CCSD(T)//ωB97X-D3(BJ) gives the gas-phase dissociative electron attachment e⁻ + ZnEt(nPr) → Zn(nPr) + C2H5⁻ (remark: not checked against measurements) a thermodynamic energy threshold E_thr at 0 K of 3.14 eV.

LDA gives polar orthorhombic (Pca21) ZrO2 with Cr on 6.25% of the cation sites and compensating vacancies on 1.56% of the O sites (stress-free, one quasi-random Zr30Cr2O63 cell, single domain, axis 1 the long one and 3 along the polarization as counted from fluorite) (remark: not checked against measurements) a d33 of -4.2 pm/V, a d31 of 0.4 pm/V, a d32 of -2.5 pm/V, a d15 of -0.7 pm/V, a d24 of 8.9 pm/V and a film piezoelectric modulus d33,f under substrate clamping, along c of -4.99 pm/V.

LAK on r2SCAN geometries predicts that an O atom (bonded to 2 In, 1 Ga and 1 Zn; 3.40 Å from the defect) at an O vacancy holding one H (charge -1; as H on metal; the missing O was bonded to 2 In and 1 Zn; nearest metals Zn at 1.8 Å, In at 2.1 Å, In at 2.3 Å, In at 3.3 Å and In at 3.4 Å) in amorphous 2:1:3 indium-gallium-zinc oxide (remark: such values missed their lab check; a learned potential made the glass; metals trap two of the electrons, and in HSE06 such forms are almost never as stable as charge +1; includes a lasting rearrangement of the glass) has a ¹⁷O quadrupolar coupling constant C_Q of 3.83 MHz.

HSE06 ΔSCF on r2SCAN+rVV10 geometries gives an N atom (bonded to 2 C and Ta; accepting an H bond from O; one of 2 alike) of intact adsorbed Ta(NMe2)5 on amorphous InGaZnO4 bearing 6.9 OH groups per square nanometer (surface coverage 0.86 nm⁻²) (remark: not checked against measurements; one small patch, and a learned potential made the glass; the surface is metastable, as it has a lower form; at best metastable, as a reacted form is lower) a core-level N 1s binding-energy shift (relative to N bonded to 2 C and Ta in gaseous Ta(NMe2)5, 1.45, 1.45 and 2.04 Å from its heavy neighbours) of 0.05 eV.

rev-vdW-DF2//r2SCAN+rVV10 predicts that HfI4 adsorbed on a full inhibitor layer of acetic acid (bound by AcOH → C2H3O2* + ½ H2; 7.6 per nm²), less one molecule per cell, on clean Ru(0001) (1.57 nm² of surface per supercell) (remark: not checked against measurements) has an E_ads of the molecule (negative = bound) of -0.40 eV.

PBEsol gives the band of the Al-O stretch of OH bonded to two Al (mixed with the motion of the slab's own bonds; 3 modes per cell) at the reacting site after the step O-H* + HfI4 → O-HfI3* + HI on hydroxylated α-Al2O3(0001) with a bridging OH density of 15.3 nm⁻² (computational cell 1.4 nm² in area) (remark: the product may have lower forms) an average length of the stretching bonds of 1.816 Å.

ωB97M-V without VV10//ωB97X-D3(BJ) predicts that gaseous ZnCl(O2CH) (name: chloro(formato)zinc) has a dipole moment of 2.51 D.

optB88-vdW//rev-vdW-DF2 predicts that the surface reaction Al(CH3)2BrCl* + TiBr3* → Ti(CH3)Br3* + Al(CH3)BrCl* on the Al-terminated γ-TiAl(110) surface (remark: the same calculation in rev-vdW-DF2 missed its lab check; only an estimate, as no saddle converged; further bonds break past the saddle) has an activation energy relative to the separately adsorbed reactants of 0.80 eV.

HISS predicts that an As-for-Si substitution (As_Si) in beta-Si3N4 (net spin moment: 0 μB for charge -1, 1 μB for charge -2) (remark: it has rearranged away from the named sites; one charge is never the lowest (negative U)) has a ΔQ (-1/-2) of 3.44 amu^½ Å and a largest shift in atomic position between the relaxed -1 and -2 charge states of 0.36 Å.

r2SCAN predicts that the Ge–O complex (Ge_Ga–O_N) in hexagonal GaN (lowest-energy structure taken separately for each charge) (remark: the pair may not be bound; not checked against measurements) has a lowest principal value of the defect elastic dipole, q = +2, Fermi energy at the valence-band maximum (expansion positive) of -2.1 eV, a middle of the three eigenvalues of the elastic dipole P, charge state q = +2, Fermi level pinned at the VBM, P > 0 for expansion of 4.3 eV and a P_max(q = +2, EF = E_VBM), largest eigenvalue of the elastic dipole tensor (positive = expansion) of 4.3 eV.

RPBE+D4 predicts that interstitial C at the coincidence interface of Al3Sc(111) with two sheets of graphene (1 solute per 0.87 nm², 3:16 surface-cell coincidence, twist 30°, graphene strain 1.8% and 1.8%) (remark: not checked against measurements; an idealized interface, with no sites tried inside the graphene) has an E_seg at the most stable site, relative to a bulk Al3Sc interstitial site (negative = bound) of -0.62 eV.

PBEsol gives ZrO2 in P4_2/nmc (tetragonal structure, in shear on (011) along [100], other stresses relaxed) (remark: not checked against measurements) an engineering shear strain at peak shear stress of 3.5 %.

r2SCAN+rVV10 predicts that W(110) with Mo in a quarter of its top layer (remark: the added element's arrangement is assumed) has a surface d-band centre of Mo, referenced to the Fermi energy of -0.17 eV and a surface d-band centre of W, referenced to the Fermi energy of -0.02 eV.

RPBE//rev-vdW-DF2 predicts that CH3CH2OH(a) → CH2CH2OH(a) + H(a) on the Mo(110) surface with a preadsorbed bromine density of 5.3 atoms/nm² (slab area 1.12 × 10⁻¹⁴ cm² per cell) has a TS energy shift, covered minus clean surface, gas-referenced of 0.71 eV.

r2SCAN-D4//ωB97X-D3(BJ) predicts that the gas-phase dissociative electron attachment e⁻ + EtCpH → C6H7⁻ (SMILES [CH2]C1=CC=CC1) + CH3 (parent molecule: 1-ethylcyclopentadiene) (remark: not checked against measurements) has a thermodynamic energy threshold E_thr at 0 K of 2.06 eV.

RPBE//rev-vdW-DF2 predicts that Cr3Si-type Mo3Al (remark: not checked against measurements) has a ΔGf(200 °C), harmonic approximation of -0.217 eV per atom, a ΔGf(300 °C), harmonic approximation of -0.214 eV per atom and a ΔGf(400 °C), harmonic approximation of -0.210 eV per atom.

ωB97M-V//ωB97X-D3(BJ) predicts that gaseous ZnPh2 (name: diphenylzinc) (remark: the ion is at best metastable) has a Zn 4s character of the excess-electron orbital in the relaxed anion of 40 %, a C 2p character of the excess-electron orbital in the relaxed anion of 15 %, a C 2s character of the excess-electron orbital in the relaxed anion of 9 %, a share of the attached electron's orbital in the relaxed anion not accounted for by the isolated atoms' occupied shells of 35 % and a r_rms (added-electron orbital, anion at its optimized geometry) of 2.3 Å.

r2SCAN + T-matrix and Boltzmann transport predicts that a Ta interstitial (Ta_i) in 2H-AlN (defect charge +5, conc. 1E20 cm-3, w/o free-carrier scattering, directional avg.) (remark: this method missed its lab check on dopants that give free carriers; the defect's scattering is probably a little low) has a κL reduction at 300 K of 79 % and an increase in thermal resistivity at 300 K of 11 m K/kW.

BEEF-vdW on rev-vdW-DF2 geometries gives an ordered monolayer of the thiol C11H22S (R-SH → RS* + ½ H2, R = undec-10-enyl) on clean Cu(111) (remark: this kind of calculation missed its lab check; without the metal adatoms that real thiolates bind) a packing density with the lowest energy per molecule among 3.64, 4.55 and 5.21 of 4.55 molecules/nm².

HSE06 gives interstitial B in alpha-quartz SiO2 in P3221 (charge +2, spin 1/2, about C1 symmetry) (remark: this charge is never the stable one) a sum of B atomic spin populations of 0.73 electrons, a sum of O atomic spin populations of 0.24 electrons and a sum of Si atomic spin populations of 0.03 electrons.

PBEsol gives ZrO2 (polar orthorhombic, Pca2_1) co-doped with La on 6.25% and Ge on 3.12% of cation sites, with charge-compensating vacancies on 1.56% of the O sublattice (zero pressure, one Zr29La2GeO63 SQS) (remark: not checked against measurements) an a lattice parameter of 5.266 Å, a unit-cell dimension along the b axis of 5.093 Å and a c-axis lattice parameter of 5.122 Å.

LDA gives polar orthorhombic (Pca21) ZrO2 with Sr on 3.12% of the cation sites and compensating vacancies on 1.56% of the O sites ((111) film at +2% biaxial strain, one quasi-random Zr31SrO63 cell, uniform polarization reversal with oxygen crossing the cation planes, through Pbcm) (remark: the same calculation in r2SCAN+rVV10 missed its lab check; real films switch at far lower fields) an intrinsic coercive field for forward switching, from the steepest slope of the energy path of 17.9 MV/cm and a homogeneous-switching coercive field from the path's steepest slope, backward of 15.8 MV/cm.

RPBE//r2SCAN+rVV10 predicts that the clean Au(100) surface after uptake of 11.9 Br atoms/nm² (periodic surface cell, 1.34 nm² in area) (remark: a rebuilt layer, which a real surface needn't reach; r2SCAN+rVV10 missed its lab check on level shifts) has a surface work function of 5.88 eV and a work-function difference, modified minus unmodified surface of 1.03 eV.

scalar-relativistic CCSD(T) gives an isolated pair of neutral Na and Co atoms (lowest electronic state found, classical scattering by the repulsive part of the potential, by centre-of-mass energy) (remark: not checked against measurements) a diffusion cross-section Q⁽¹⁾ at E = 100 eV of 2.69 Å², a diffusion cross-section Q⁽¹⁾ at E = 300 eV of 1.53 Å² and a diffusion cross-section Q⁽¹⁾ at E = 1000 eV of 0.714 Å².

LAK on r2SCAN geometries predicts that an O atom (bonded to 1 Ga and 2 Zn; 2.72 Å from the defect) at an O vacancy holding one H (charge +1; as H on metal; the missing O was bonded to 2 Ga and 2 Zn; nearest metals Ga at 1.7 Å, Zn at 2.5 Å, Zn at 2.7 Å, Zn at 3.4 Å and Ga at 3.6 Å) in amorphous Ga-Zn mixed oxide with a molar Ga-to-Zn ratio of 1:2 (remark: such values missed their lab check; a learned potential made the glass; includes a lasting rearrangement of the glass) has a ¹⁷O quadrupolar coupling constant C_Q of 4.77 MHz.

B2GP-PLYP-D3(BJ)//ωB97X-D3(BJ) predicts that gaseous LiH (name: lithium hydride) (remark: not checked against measurements; more diffuse functions might bind the anion more) has a VDE of the anion of 0.31 eV.

r2SCAN+rVV10 predicts that the reaction Si-H + H2 → Si-H + H2 of one molecule with one Si-H bond in amorphous SiC:H with a hydrogen content of 42 at.% (simulation cell Si40C44H60) (at one 1.5 Å bond picked for a low product, with the attacked Si bonded to 1 H and 3 C, and the leaving H to 1 Si, with the molecule beside it, before it reacts) (remark: the glass is a bond-switching model) has a Bader atomic charge Q of the attacked silicon centre of 2.70 e, a QTAIM charge of the leaving H atom of -0.67 e, an AIM charge on the attacking hydrogen atom from the reactant molecule of -0.02 e and a Bader effective charge of the H atom that undergoes transfer of 0.02 e.

r2SCAN+rVV10 gives polar Pca2₁ ZrO2 with cation-site fractions of 12.5% La and 12.5% Nb (no applied stress, one quasirandom Zr24La4Nb4O64 supercell, single-domain homogeneous reversal by way of the T phase (P4_2/nmc)) (remark: not checked against measurements; the polar phase is strongly distorted) a switching barrier Eb of 13.6 meV per formula unit, an energy offset of the reversed-polarization state from the starting state, without dopant migration of -2.5 meV per formula unit and a Psp (half the switching charge along c) of 37.8 μC cm⁻².

ωB97X-D3(BJ) gives the entrance-channel complex of the gas-phase Ru(CO)4 + SiH2Cl2 → RuH(SiHCl2)(CO)4 oxidative addition (2S+1 = 1) an entropy change from the isolated reactants at 298 K and 1 bar of -161.5 J/(mol K), a d(Ru–Cl) of the additional bond between the reactants of 2.62 Å, a Ru-Cl Mayer bond order (extra bond between the reactants) of 0.33 and a net Hirshfeld charge on the first reactant moiety of -0.10 e.

r2SCAN with a full core hole predicts that an O atom (of a hydroxyl; neighbours Ga at 1.92 Å (which has 5 O), In at 2.21 Å (6 O), In at 2.52 Å (6 O); H at 0.969 Å; 0.97 Å from the defect) at interstitial H (charge +1; as a hydroxyl; nearest metals Ga at 2.4 Å, In at 2.6 Å, Ga at 2.9 Å, In at 3.0 Å and In at 3.2 Å) in amorphous In-Ga mixed oxide with a molar In-to-Ga ratio of 1:1 (smeared by 1 eV, energy axis anchored to the peak position measured for ZnO) (remark: such values missed their lab check; a learned potential made the glass) has an O K-edge XANES onset energy at σ = 0.25 Mb of 534.03 eV, an O K-edge XAS intensity-weighted average energy (IWAE, 528–548 eV) of 539.50 eV, a photon energy of the 1st of 2 absorption maxima at the oxygen K edge of 535.7 eV and an E_peak (O K-edge XAS, 2nd of 2 peaks) of 539.1 eV.

r2SCAN predicts that Cl substituting for Al at the Σ5 (210)[001] symmetric tilt grain boundary in RuAl with the CsCl structure (solute at the Al site with the most free volume, 1 atom per 1.19 nm²) (remark: not checked against measurements) has an E_seg vs. substitutional solute in bulk RuAl (E_seg < 0: segregation favored) of -0.45 eV.

r2SCAN ΔSCF predicts that Al on Si's site next to Sb on Si's site in diamond cubic Si in Fd-3m (charge 0, atom: Si with 3 Si at 2.34 Å and 1 Al at 2.40 Å, 2.4 Å from the defect) (remark: such values missed their lab check; one k-point can split like atoms by about 0.3 eV; the frozen core may make Si's shifts 10 to 20% too large) has a Si 2p BE shift vs. pristine crystal of -0.54 eV, an initial-state Si 2p binding-energy shift with respect to the pristine crystal of -0.55 eV and a final-state contribution to the Si 2p core-level shift relative to the perfect crystal of 0.01 eV.